Computed values

With PBEsol+U+V (U and V by linear response), we obtain for trigonal Ba<sub>2</sub>TiTaS<sub>6</sub> [P-3m1] (element: Ti) a PBEsol+U+V band gap of 0.00 eV.